Calculated properties

1. monoclinic In6La5Ba (space group P2/m): r2SCAN C11 82.2 GPa, C12 38.5 GPa, C13 21.4 GPa, C22 48.5 GPa, C23 26.7 GPa, C33 69.6 GPa
2. monoclinic RhTa2S6 (space group C2/m): r2SCAN+rVV10 colour parameter L* 64, CIELAB a* -1, CIELAB b* 1, CIELAB chroma C* 1
3. orthorhombic GaCu2S3 (space group Imm2): r2SCAN mean Bader charge on copper atoms 0.61 e, mean Bader charge on gallium atoms 1.28 e, mean Bader charge on sulfur atoms -0.84 e
4. orthorhombic BiTaTi6 (space group Amm2): r2SCAN bismuth 6p occupation number per atom 3.8, centre of gravity of the occupied Bi 6p states with respect to the Fermi energy -3.84 eV
5. In3Se2S2 (space group C2/m): r2SCAN+rVV10 bulk modulus B 41 GPa
6. orthorhombic ZrYB4 (space group Immm): r2SCAN worst-axis ρ_0λ 15.9 ×10⁻¹⁶ Ω m²
7. triclinic C16H24N2NiO14S2 (space group P-1): r2SCAN+rVV10 shifted to the HSE06 gap refractive index in the long-wavelength limit 1.89, clamped-ion dielectric permittivity ε(∞) 3.56, real part of the complex refractive index at 589 nm 2.15, birefringence in the long-wavelength limit 0.703, Δn(589 nm) 1.250, photon energy hν at the 1 per micron onset of direct absorption 2.43 eV
8. hexagonal InRhEr (space group P-62m): r2SCAN reflectivity (450 nm) 54 %, reflectivity (550 nm) 45 %, reflectivity (633 nm) 48 %, reflectivity (650 nm) 49 %
9. rhombohedral CsCl3 (space group R-3m): r2SCAN+rVV10 hole effective mass in the ab plane 7.3 mₑ, hole effective mass along [001] 4.4 mₑ
10. NiRuGaAl (space group Pmmm): r2SCAN worst-axis ρ_0λ 17.7 ×10⁻¹⁶ Ω m²
11. orthorhombic Pu2CsF7 (space group Cmmm): r2SCAN net magnetic moment μ 0.00 μ_B/atom
12. cubic caesium heptafluoroxenate (space group P213): r2SCAN cesium 5p occupation number per atom 6.0, Cs 5p-band center vs. VBM (occupied states) -4.42 eV, xenon 5p occupation number per atom 2.2, Xe 5p-band center vs. VBM (occupied states) -7.20 eV, fluorine 2p occupation number per atom 5.5, F 2p-band center vs. VBM (occupied states) -2.44 eV
13. CuBe2F6 (space group C2/c): r2SCAN+U heat of formation -2.95 eV atom⁻¹
14. orthorhombic NiCo3 (space group Pmm2): r2SCAN unscreened free-carrier plasma energy ħω_p 6.77 eV, lowest principal unscreened plasma frequency 6.52 eV, plasmonic figure of merit −ε′/ε″ at 633 nm 0.27, solar-weighted absorptance of an optically thick sample 30 %, VLT (10 nm film) 12 %, width of the hyperbolic region 0.00 eV
15. CaFeTa2N4 (space group Cmcm): r2SCAN calculated band gap including spin-orbit coupling 0.00 eV
16. monoclinic Ga3InIr2Ca2 (space group Cm): r2SCAN average Bader volume per Ca atom 13.8 Å³, average Bader volume per Ir atom 26.4 Å³, average Bader volume per In atom 23.5 Å³, average Bader volume per Ga atom 18.8 Å³
17. C26H38Cl2N2O4Ru2 (space group P-1): r2SCAN+rVV10 shifted to the HSE06 gap photon energy hν at the 1 per micron onset of direct absorption 3.34 eV, calculated excess of the optical onset over the energy gap 0.02 eV, photon energy hν at the 10 per micron onset of direct absorption 4.55 eV, α at 589 nm (direct transitions only) 0.00 per μm, ideal PCE at 0.5 μm absorber thickness (direct transitions only) 1.5 %
18. tetragonal Cs2U2O16Se3 (space group P-421m): r2SCAN n-type DOS effective mass 28 mₑ, 300 K effective density of conduction-band states N_C 3.8e+21 cm⁻³, CB1–CB2 separation 0.00 eV, hole effective mass m_h* 32 mₑ, effective hole mass for density of states calculations 18 mₑ, valence-band effective DOS at room temperature 2e+21 cm⁻³
19. K3ErOs2O9 (space group P-3m1): r2SCAN (remark: 4f levels left out) calculated band gap including spin-orbit coupling 0.00 eV
20. monoclinic InAu6Mn (space group C2/m): r2SCAN mean Bader charge on manganese atoms 1.09 e, mean Bader charge on gold atoms -0.33 e, mean Bader charge on indium atoms 0.92 e
21. triclinic NiZnAg2F6 (space group P-1): r2SCAN+U d_NN(Ni–F) 2.01 angstrom, d_NN(Zn–F) 2.02 angstrom, d_NN(Ag–F) 2.35 angstrom
22. CsNa2TlCl6 (space group R3): HSE06 calculated minimum direct band gap 3.41 eV, calculated band gap including spin-orbit coupling 3.36 eV, calculated direct band gap with SOC 3.37 eV
23. cubic WTbBaNaO6 (space group F-43m): r2SCAN shifted to the HSE06 gap (remark: 4f levels left out) refractive index in the long-wavelength limit 2.04, clamped-ion dielectric permittivity ε(∞) 4.16, real part of the complex refractive index at 589 nm 2.10, Abbe number V_d 24, photon energy hν at the 1 per micron onset of direct absorption 4.36 eV, calculated excess of the optical onset over the energy gap 0.45 eV
24. orthorhombic PdLaAs2 (space group Cmcm): r2SCAN centre of gravity of the occupied As 4s states with respect to the Fermi energy -11.27 eV, arsenic 4p occupation number per atom 3.5, centre of gravity of the occupied As 4p states with respect to the Fermi energy -3.66 eV